Simulation summary

Crystal & Method & Result \\
\hline
P-doped a-Ti$_{0.50}$Si$_{0.50}$/Si contact (sample 8, dopant on Si site 2 in the film, coordination 2 Ti + 4 Si) & HSE06 with spin–orbit coupling & segregation energy relative to the bulk -0.35 eV; ΔΦ$_{Bn}$ -0.096 eV \\
B for Si in plane 3 (site 1, with 1 Ge and 3 Si as neighbours) at a contact of amorphous Ti0.50(Si,Ge)0.50 on Si0.5Ge0.5, sample 13 & HSE06 with spin–orbit coupling & segregation energy relative to the bulk -0.51 eV; ΔΦ$_{Bn}$ 0.290 eV \\
substitutional S on Si site 2 of plane 2, with 4 Si nearest neighbors, in sample 4 of an amorphous Pt$_{0.50}$Si$_{0.50}$ contact to Si & HSE06 with spin–orbit coupling & segregation energy relative to the bulk -1.68 eV; ΔΦ$_{Bn}$ -0.778 eV \\
O adsorbed on monolayer Pt on Ru(0001) after exposure to 100 L of O$_2$ at 300 K & kinetic Monte Carlo on BEEF-vdW (VASP) & oxygen surface coverage 0.00 ML \\
Sn in a void of the film (site 1, with 4 Ti and 5 Si as neighbours) at a contact of amorphous Ti0.50Si0.50 on Si, sample 23 & r²SCAN & added volume ΔV from the dopant 18.0 Å3; remaining energy difference once the dopant is removed 0.00058 eV; residual volume change after dopant removal (absolute value) 0.030 Å3 \\
As-doped a-Ti$_{0.50}$Si$_{0.50}$/Si contact (sample 7, dopant on Si site 3 in the film, coordination 7 Ti + 1 Si) & a tunnelling model on HSE06 with spin–orbit coupling & log₁₀ of the contact resistance-area product in Ω·cm² -9.01 \\
insertion of SiF$_2$ into the H$_3$Si–F bond & CCSD(T) (PySCF, basis: cc-pV(T+d)Z) & product energy relative to separated reactants -155.74 kJ/mol \\
silicon contacted by amorphous Ti$_{0.50}$Si$_{0.50}$ (wide sample 4) with B in place of Si at site 1 of plane 1 (4 neighboring Si atoms) & r²SCAN & added volume ΔV from the dopant -7.94 Å3; remaining energy difference once the dopant is removed 0.034 eV; residual volume change after dopant removal (absolute value) 0.67 Å3 \\
elimination of CF$_2$ from F$_3$Si-CF$_3$ & MP2 (PySCF) & barrier 1.218 eV \\
P substituting for Ge in plane 1 at the interface of amorphous Ti$_{0.50}$(Si,Ge)0.50 on Si$_{0.5}$Ge$_{0.5}$ (site 3, with 1 Ti, 2 Ge and 2 Si neighbors, sample 17) & HSE06 with spin–orbit coupling & segregation energy relative to the bulk -0.86 eV; ΔΦ$_{Bn}$ -0.126 eV \\
substitutional As on Si site 1 of plane 3, with 4 Si nearest neighbors, in sample 3 of an amorphous Ni$_{0.50}$Si$_{0.50}$ contact to Si & HSE06 with spin–orbit coupling & segregation energy relative to the bulk -0.91 eV; ΔΦ$_{Bn}$ -0.931 eV \\
a (11-23) grain boundary in Ru with S in hole 1 and S in hole 2 and its roomy atom taken out and O for its tight atom & r2SCAN (our DFT code, on a learned potential's structure) & GB resistance-area product (RA) 0.91 fΩ m² \\